We ran PET-OMat-S (machine-learned potential) on Rb2GeBr2I2 in I4/mmm, tetragonal (ε_biax = -1% in the (001) plane) and found that its energy relative to the unstrained structure is 0.991 meV/atom and its half-trace of the in-plane stress tensor (compression negative) is -0.394 GPa.

We ran r2SCAN on lithium cadmium gallium sulfide (LiCd2GaS4) in I-4, tetragonal (ε_biax = +4.5% in the (001) plane) and found that its me* is 0.22 m_e.